When ordered Cd₀.₅Zn₀.₅Se (space group P3m1) (ε_biax = -3.6% in the (0001) plane) is calculated with DFT-PBEsol, the relative change in the (0001) interplanar spacing is 2.708 %.